Within r2SCAN ΔSCF on HSE06 geometries, an O atom (bonded to 2 Si at 1.62 Å with an angle of 148°; 2.4 Å from the defect's centre; 5.5 Å into the amorphous SiO2 from the other interface) at an O vacancy (charge 0; 4.5 Å into the amorphous SiO2 from the interface) in a stack of SiO₂-capped Si₀.₇₅Ge₀.₂₅(001) pseudomorphically strained to silicon (remark: atoms' shifts narrowly missed their lab check; one small model of the interface; the alloy is an ordered stand-in) is found to have a ΔBE(O 1s) vs. the interior mean of defect-free amorphous SiO₂ of -0.21 eV.
An O atom (bonded to 2 Ga and 2 Zn; to 2 Ga and 1 Zn without the defect; 2.81 Å from the defect) at an O vacancy (charge +2; the missing O was bonded to 4 Zn; nearest metals Zn at 1.8 Å, Zn at 2.1 Å, Zn at 2.4 Å, Zn at 2.5 Å and Ga at 3.0 Å) in amorphous Ga-Zn oxide (Ga:Zn = 1:1) was studied in r2SCAN (remark: such values missed their lab check; a learned potential made the glass), where its nuclear quadrupole coupling constant C_Q of ¹⁷O equals 4.24 MHz and its quadrupolar asymmetry parameter ηQ equals 0.43.
NbN (space group Fm3̄m) (under a constant hydrostatic pressure of 4 GPa, in tension along [111], other stresses relaxed, stress and strain counted from the hydrostatic state) was studied in RPBE (remark: in r2SCAN the structure is unstable, or nearly so, even before it's strained), where its tensile Cauchy stress σ at a strain of 30% equals 67.2 GPa, its tensile Cauchy stress σ at a strain of 32.5% equals 73.0 GPa, its tensile Cauchy stress σ at a strain of 35% equals 78.5 GPa, its tensile Cauchy stress σ at a strain of 37.5% equals 83.3 GPa, its tensile Cauchy stress σ at a strain of 40% equals 87.3 GPa and its tensile Cauchy stress σ at a strain of 42.5% equals 90.6 GPa.
Be on B's site next to a vacancy of N in h-BN (space group P63/mmc) (at the measured lattice, charge +2) was studied in r2SCAN, where its avg. Bader charge (2 B sites, 3.5 Å from defect center) equals 2.21 e, its B Bader charge (one atom, 3.6 Å from the defect center) equals 2.21 e, its B Bader charge (one atom, 3.8 Å from the defect center) equals 2.21 e and its B Bader charge (one atom, 4.1 Å from the defect center) equals 2.22 e.
Within rev-vdW-DF2, the band of the Si-O stretch of O bonded to Ge and Si (mixed with the bend of OH bonded to Ge; Ge-O stretch of O bonded to Ge and Si; 2 modes per cell) at the reacting site before the step Ge-O-H* + Hf(NMe2)4 → Ge-O-Hf(NMe2)3* + HNMe2 (earlier: GeCl4 binds at O-H and loses Cl as HCl, then H2O replaces the grafted group's Cl with OH, releasing HCl (three times)) on SiO₂(101) (α-cristobalite, 4.9 single silanols/nm²) (1.6 nm² cell) (remark: not checked against measurements) is found to have an IR intensity per cell with the field normal to the surface of 330 km/mol.
Within HSE06 ΔSCF, a C atom (bonded to 1 C at 1.65 Å and 3 Si at 1.92 to 1.94 Å; bonded to the added C; 7.0 Å into the 4H-SiC from the other interface) at C on Si's site (charge 0; 6.8 Å into the 4H-SiC from the interface) in a stack of nitrided SiO2 on 4H-SiC(11-20) (remark: atoms' shifts narrowly missed their lab check; one small model of the interface) is found to have a XPS binding-energy shift of C 1s from the same atom's defect-free value of 0.69 eV.
Within binary-encounter-Bethe (BEB) theory on Hartree-Fock orbitals with an ωB97M-V threshold, gaseous BMe(NH3) (name: ammine(methyl)boron) (remark: this method missed its lab check) is found to have a maximum total electron ionization cross section σ_max of 9.34 Å².
Within r2SCAN ΔSCF on r2SCAN+rVV10 geometries, a C atom (in C4H10N; bonded to 3 H and C; one of 2 alike) of the adsorbed product of the step SiH2(NEt2)2 → SiH2(NEt2)* + NEt2* on bare monoclinic HfO2(-111) (coverage 0.76 per nm²) (remark: its lab check passed, but had no case like this; the product may have lower forms) is found to have a C 1s binding energy (referenced to the vacuum level of the adsorbate-free surface, calibrated to one measured line) of 289.45 eV.
Ti diffusion along the coincidence interface of Ru(0001) with Ta-terminated WC-type TaN(0001) (matched at 16:13 surface cells, rotated by 13.9°, TaN strained by 2.2% and 2.2%) was studied in RPBE (remark: the same calculation in r2SCAN missed its lab check; an idealized interface), where its relative energy of substitutional Ti, referenced to the most stable Ti state there equals 0.00 eV and its ΔE(Ti_Ru–V_Ru) vs. the lowest-energy Ti configuration there equals 1.31 eV.
an O vacancy near where Al₂O₃ meets the (0001) face of 4H-SiC (0.8 Å into the amorphous Al2O3 from interface 1, the Si face, (0001), of 4H-SiC against Al2O3) was studied in HSE06 (remark: one site in one model; a metastable level; a lower structure may be missing; this method missed its lab check), where its position of the +2/+1 charge transition level relative to the valence-band maximum of 4H-SiC equals 1.21 eV.
Within r2SCAN on HSE06 geometries, vanadium at a substitutional site in diamond (C) (charge -1, spin 1, about Td symmetry, nucleus: C with 3 C at 1.49 Å and 1 V at 1.82 Å, 1.82 Å from the atom with the most spin, mean of 4 alike) (remark: in a test radical the isotropic part was over 25% off the all-electron value) is found to have an isotropic ¹³C hyperfine coupling constant of -12.6 MHz and a dipolar part of the ¹³C hyperfine interaction, (A∥ − A_iso)/2 of 0.70 MHz.
Within harmonic transition-state theory on RPBE//rev-vdW-DF2, the reaction CH3N(CH)CH2* → CH3NCH2* + CH* on Pt(111) is found to have a log₁₀ of the forward rate constant kf (s⁻¹) at 200 °C of -3.1, a log₁₀ of the forward rate constant kf (s⁻¹) at 300 °C of -0.3, a log₁₀ of the forward rate constant kf (s⁻¹) at 400 °C of 1.6 and a log10(k_rev/s⁻¹) at 300 °C, per site at unit coverages of 1.7.
Within ωB97M-V/C-PCM//B3LYP-D4, the Si(OH)F-Si bond along an edge of a ten-atom silicon cage with H caps, as on Si(100), under aqueous H₂O₂/HF oxidation (3 further explicit waters, etchant at 1 mol/L, its parts already together, multistep oxidation) (remark: this method missed its lab check; the change with temperature is unreliable) is found to have a per-bond log10 TST rate (rate in s⁻¹) for 1 M preassociated etchant at T = 80 °C of 0.5.
An ordered monolayer of the alkyne C12H5F17 (R-C≡CH → RCC* + ½ H2, R = 1H,1H,2H,2H-perfluorodecyl) on bare (100)-oriented copper surface (3.16 molecules per nm², 1 per cell) was studied in rev-vdW-DF2 (remark: this kind of calculation missed its lab check; such changes were mostly too negative), where its work function change upon coating equals 0.10 eV.
Within transition-state theory with Eckart tunneling on PBE0-D3(BJ)//ωB97X-D3(BJ), the gas-phase protolysis InHCl2 + H2 → InH2Cl + HCl (remark: the same calculation in ωB97M-V missed its lab check on rates) is found to have a log10 k_HPL at 100 °C (k in cm³/molecule/s) of -27.3, a log10 k_HPL at 200 °C (k in cm³/molecule/s) of -24.0, a log10 k_HPL at 300 °C (k in cm³/molecule/s) of -21.8 and a log10 k_HPL at 400 °C (k in cm³/molecule/s) of -20.3.
Within ωB97M-V//ωB97X-D3(BJ), the gas-phase protolysis InCl3 + HBr → InBrCl2 + HCl is found to have an Eckart tunneling correction factor for the highest transition state at 100 °C of 1, an Eckart tunneling correction factor for the highest transition state at 200 °C of 1, an Eckart tunneling correction factor for the highest transition state at 300 °C of 1 and an Eckart tunneling correction factor for the highest transition state at 400 °C of 1.
Within r2SCAN, the point defect Ru_In in bixbyite In₂O₃ (space group Ia3̄) (on the In site with 6 O neighbours at a mean 2.18 Å, net spin 3 μB at charge +2 and 2 μB at charge +1) (remark: the host also self-traps holes; such barriers missed their lab check, and real ones can be far lower) is found to have a classical h⁺ capture barrier (CCD curve crossing, q_initial = +1) of 0.06 eV and an Eb (Marcus), hole capture, q = +1 of 0.05 eV.
N_1 on Al(100) was studied in PBEsol (remark: the same calculation in r2SCAN+rVV10 missed its lab check on barriers), where its surface migration energy by the hopping mechanism, easiest direction equals 0.484 eV.
The etch step (*Ge)2(*GeI)GeI + HI(g) → (*Ge)(*GeI)GeI2 + *GeH (HI breaking the Ge-Ge back bond) on (100) germanium with a 2×1 dimer reconstruction and every dimer atom singly I-terminated (1.28 nm² cell) was studied in r2SCAN+rVV10 (remark: this method missed its lab check on barriers; a higher saddle may lie on the way; a lower path may exist), where its ΔE‡ relative to the adsorbed reactants equals 2.47 eV, its ΔETS vs. isolated reactants equals 2.24 eV, its reverse activation energy equals 1.16 eV and its effective activation energy Ea,eff (greatest rise from any state to any later state) equals 2.47 eV.
The point defect Nb_Ni in Al₃Ni₂ (space group P3̄m1) was studied in optB86b-vdW on r2SCAN geometries (remark: not checked against measurements; may not be converged with the cell's size), where its solution energy of Nb relative to bulk Nb and bulk Ni equals 3.75 eV.
Within LC-ωPBE, an unsaturated bond on a Si atom bonded to three O atoms, close to the interface of SiO₂ on Si₀.₅Ge₀.₅(001) strained to match Si (3.6 Å into the amorphous SiO2 from interface 2, total charge 0, reaction: Si• + NH3 → Si-NH2 + H) (remark: one path at one site in one model; the bonds that change differ from those named; an end point may not be fully relaxed; more than one step, with one saddle converged; not checked against measurements) is found to have an energy of the transition state with respect to the neutral dangling bond plus free NH₃ of 0.30 eV.
Within HSE06, the Ga_Zr-Ge_Zr associate in monoclinic ZrO₂ (space group P2₁/c) (charge 0, spin 1/2, about C1 symmetry, nucleus: Zr with 7 O at 2.02 to 2.37 Å, 2.37 Å from the atom with the most spin) (remark: a lower, rearranged state exists) is found to have a Voronoi spin population of the atom of 0.002 electrons, a p-projected spin magnetization within the atom's PAW sphere of 0.001 electrons and a Nd↑ − Nd↓ in the atom's PAW sphere of -0.001 electrons.
A surface O atom (bonded to 2 Al, and to Si of the adsorbate; level with the adsorbate-free surface's top heavy atom; one of 2 alike) beside the adsorbed product of the step O-H* + O-SiCl3* → (O)2SiCl2* + HCl (earlier: SiCl4 binds at O-H and loses Cl as HCl) on (0001)-oriented α-Al₂O₃ with its surface hydroxylated to 15.3 bridging OH per nm² (coverage 0.73 per nm²) was studied in r2SCAN ΔSCF on r2SCAN+rVV10 geometries (remark: its lab check passed, but had no case like this; the product may have lower forms), where its O 1s binding energy (referenced to the vacuum level of the adsorbate-free surface, calibrated to one measured line) equals 534.95 eV, its O 1s binding energy shift relative to the substrate peak equals 0.71 eV, its initial-state part of BE(O 1s) − BE(substrate O 1s) equals 0.41 eV and its final-state contribution to the O 1s core-level shift relative to the substrate peak equals 0.30 eV.
an isolated C adatom on the bare InP(110) surface was studied in HSE06+D3(BJ)//r2SCAN+rVV10 (remark: not checked against measurements; the adatom is metastable, as it's lower once it enters or rearranges the surface), where its adatom binding energy relative to the free atom (negative = bound) equals -3.938 eV.
Within r2SCAN+rVV10//rev-vdW-DF2, the reaction Cu(dmap)* → Cu(CH3N(CH2)CH2CH(CH3)O)* + H* on Al/Cu-terminated θ-CuAl2(101) (dmap: 1-dimethylamino-2-propoxide) (remark: the same calculation in rev-vdW-DF2 missed its lab check) is found to have a transition-state energy relative to the adsorbed reactant of 1.93 eV.
Within r2SCAN+rVV10 on rev-vdW-DF2 geometries, an ordered monolayer of the alkyne C14H26 (R-C≡CH → RCC* + ½ H2, R = dodecyl) on bare (111)-oriented silver surface (4.63 molecules per nm², 1 per cell) (remark: this kind of calculation missed its lab check; such changes were mostly too negative) is found to have a work function change upon coating of -1.59 eV.
Within r2SCAN+rVV10, the reaction Sn (adatom) + Al (top layer) → Sn (top layer) + Al (adatom) (incorporation of an adatom) on bare AlAs(110) (1.36 nm² cell) (remark: not checked against measurements) is found to have an energy of incorporation, negative if favored of 0.40 eV.
An ordered monolayer of the phosphonic acid C18H39O3P (R-PO(OH)2 → RPO3H* + ½ H2, R = octadecyl) on theta-TaN(0001) terminated by Ta (4.48 molecules per nm², 1 per cell) was studied in r2SCAN+rVV10 on rev-vdW-DF2 geometries (remark: this kind of calculation missed its lab check; such changes were mostly too negative), where its work function change upon coating equals -3.59 eV.
gaseous GeMe(OMe) (name: methoxo(methyl)germanium) was studied in binary-encounter-Bethe (BEB) theory on G0W0 levels//ωB97X-D3(BJ) (remark: this method missed its lab check), where its maximum total electron ionization cross section σ_max equals 11.9 Å².
Pb on Si's site in β-Si3N4 (space group P63/m) (neutral, 1e20 defects/cm³, averaged over directions) was studied in r2SCAN + T-matrix and Boltzmann transport (remark: this method missed its lab check; this method makes the pure crystal's conductivity far too high), where its 200 K lattice thermal conductivity equals 63.2 W/(m K), its 400 K lattice thermal conductivity equals 45.8 W/(m K) and its 600 K lattice thermal conductivity equals 35.9 W/(m K).
A Hf atom (bonded to 6 O at 2.05 to 2.26 Å and 1 N at 2.09 Å; bonded to the added N; 3.2 Å into the monoclinic HfO2(010) from the electrode's outer plane) at N on O's site (1.7 Å into the monoclinic HfO2(010) from the electrode's outer plane) in a stack of monoclinic HfO₂(010) sandwiched between Mo(110) electrodes with 5.6 additional O atoms/nm² was studied in r2SCAN ΔSCF (remark: atoms' shifts narrowly missed their lab check; one small model of the interface; the frozen core made Hf's shifts 21% too large in test molecules), where its XPS binding-energy shift of Hf 4f from the same atom's defect-free value equals -0.37 eV.
An O atom (bonded to 3 In and 1 Ga; 3.95 Å from the defect) at an O vacancy holding one H (charge +1; as H on metal; the missing O was bonded to 2 In and 2 Ga; nearest metals Ga at 2.1 Å, In at 2.2 Å, Ga at 2.4 Å, In at 2.9 Å and In at 3.4 Å) in amorphous In-Ga oxide (In:Ga = 1:1) was studied in r2SCAN (remark: not checked against measurements; a learned potential made the glass; the structure isn't a minimum in HSE06; without the cell's charged background, about 0.2 eV higher per unit of positive charge; with the core hole its sign may differ), where its O 1s binding energy shift without final-state effects, relative to the O average in the defect-free film equals 0.41 eV and its defect-induced initial-state shift in the O 1s binding energy of the same atom equals 0.54 eV.